DFT results

When CaAl2Si6O16 in P1, no. 1 is calculated with DFT-r2SCAN (remark: signs depend on the cell's orientation), the piezoelectric matrix element e31 (stress-charge form) is 0.13 C/m2, the piezoelectric matrix element e32 (stress-charge form) is 0.19 C/m2, the piezoelectric matrix element e33 (stress-charge form) is 0.01 C/m2, the piezoelectric matrix element e34 (stress-charge form) is 0.01 C/m2, the piezoelectric matrix element e35 (stress-charge form) is 0.10 C/m2 and the piezoelectric matrix element e36 (stress-charge form) is 0.07 C/m2.
When cinnabar-type mercury selenide is calculated with r²SCAN+rVV10 and r²SCAN (remark: signs depend on the cell's orientation), the piezoelectric matrix element e11 (stress-charge form) is 0.35 C/m2 and the piezoelectric matrix element e14 (stress-charge form) is -0.45 C/m2.
We ran r²SCAN+rVV10 and r²SCAN on Cu2Al2Te3S in C2, no. 5 (remark: signs depend on the cell's orientation) and found that its piezoelectric matrix element e34 (stress-charge form) is 0.06 C/m2 and its piezoelectric matrix element e36 (stress-charge form) is -0.01 C/m2.
When SmCOB (Ca4SmO(BO3)3) in Cm, no. 8 is calculated with DFT-r2SCAN (remark: signs depend on the cell's orientation), the piezoelectric matrix element e31 (stress-charge form) is 0.42 C/m2, the piezoelectric matrix element e32 (stress-charge form) is 0.51 C/m2, the piezoelectric matrix element e33 (stress-charge form) is -0.15 C/m2 and the piezoelectric matrix element e35 (stress-charge form) is -0.04 C/m2.
When La3Y13O24 in C2, no. 5 is calculated with DFT-r2SCAN (remark: signs depend on the cell's orientation), the piezoelectric matrix element e14 (stress-charge form) is -0.01 C/m2, the piezoelectric matrix element e16 (stress-charge form) is -0.11 C/m2, the piezoelectric matrix element e21 (stress-charge form) is -0.12 C/m2, the piezoelectric matrix element e22 (stress-charge form) is -0.09 C/m2, the piezoelectric matrix element e23 (stress-charge form) is 0.02 C/m2 and the piezoelectric matrix element e25 (stress-charge form) is 0.01 C/m2.
When BaAg2SiSe2S2 in C2, no. 5 is calculated with r²SCAN+rVV10 and r²SCAN (remark: signs depend on the cell's orientation), the piezoelectric matrix element e14 (stress-charge form) is -0.01 C/m2, the piezoelectric matrix element e16 (stress-charge form) is -0.11 C/m2, the piezoelectric matrix element e21 (stress-charge form) is -0.09 C/m2, the piezoelectric matrix element e22 (stress-charge form) is -0.10 C/m2, the piezoelectric matrix element e23 (stress-charge form) is -0.10 C/m2 and the piezoelectric matrix element e25 (stress-charge form) is 0.15 C/m2.
We ran r²SCAN+U and HSE06 on CrTiSbO6 in P42nm, no. 102 (remark: signs depend on the cell's orientation) and found that its piezoelectric matrix element e15 (stress-charge form) is -0.49 C/m2, its piezoelectric matrix element e31 (stress-charge form) is -0.50 C/m2 and its piezoelectric matrix element e33 (stress-charge form) is 0.16 C/m2.
We ran r²SCAN+rVV10 and r²SCAN on ordered InAs0.25P0.75 in P-43m, no. 215 (remark: signs depend on the cell's orientation) and found that its piezoelectric matrix element e14 (stress-charge form) is -0.01 C/m2.
We ran r²SCAN+rVV10 and r²SCAN on HgCd2S3 in Cmc21, no. 36 (remark: signs depend on the cell's orientation) and found that its piezoelectric matrix element e15 (stress-charge form) is 0.27 C/m2, its piezoelectric matrix element e24 (stress-charge form) is 0.27 C/m2, its piezoelectric matrix element e31 (stress-charge form) is 0.33 C/m2, its piezoelectric matrix element e32 (stress-charge form) is 0.34 C/m2 and its piezoelectric matrix element e33 (stress-charge form) is -0.56 C/m2.
We ran DFT-r2SCAN on strontium lanthanum aluminate (SrLaAlO4) in I4mm, no. 107 (remark: signs depend on the cell's orientation) and found that its piezoelectric matrix element e15 (stress-charge form) is 0.35 C/m2, its piezoelectric matrix element e31 (stress-charge form) is 0.16 C/m2 and its piezoelectric matrix element e33 (stress-charge form) is -1.51 C/m2.
When CdZn2O3 in Cc, no. 9 is calculated with DFT-r2SCAN (remark: signs depend on the cell's orientation), the piezoelectric matrix element e11 (stress-charge form) is -0.76 C/m2, the piezoelectric matrix element e12 (stress-charge form) is 0.82 C/m2, the piezoelectric matrix element e13 (stress-charge form) is -0.01 C/m2, the piezoelectric matrix element e15 (stress-charge form) is -0.50 C/m2, the piezoelectric matrix element e24 (stress-charge form) is -0.50 C/m2 and the piezoelectric matrix element e26 (stress-charge form) is 0.75 C/m2.
We ran DFT-r2SCAN on AgPd(BF4)F2 in P1, no. 1 (remark: signs depend on the cell's orientation) and found that its piezoelectric matrix element e31 (stress-charge form) is 0.19 C/m2, its piezoelectric matrix element e32 (stress-charge form) is 0.14 C/m2, its piezoelectric matrix element e33 (stress-charge form) is 0.03 C/m2, its piezoelectric matrix element e34 (stress-charge form) is -0.17 C/m2, its piezoelectric matrix element e35 (stress-charge form) is 0.04 C/m2 and its piezoelectric matrix element e36 (stress-charge form) is 0.00 C/m2.